Formula, System, Functional, Remark, Internuclear distance of the oxygen-hydrogen bond [Å], Internuclear distance of the oxygen-silicon bond [Å], d(O–Ga_ads) [Å], H-bond distance between its own H and the accepting O atom [Å]
(101) surface of α-cristobalite SiO2 with a single-silanol density of 4.9 nm⁻², "surface O atom (bonded to H and Si, and to Ga of the adsorbate; donating an H bond to O; 0.1 Å below the adsorbate-free surface's top heavy atom) beside the adsorbed product of the step O-GaEt2* + NH3 → O-GaEt(NH2)* + C2H6 (earlier: GaEt3 binds at O-H and loses Et as C2H6), surface coverage 0.61 nm⁻²", r2SCAN+rVV10, the product may have lower forms, 0.98, 1.67, 2.14, 2.03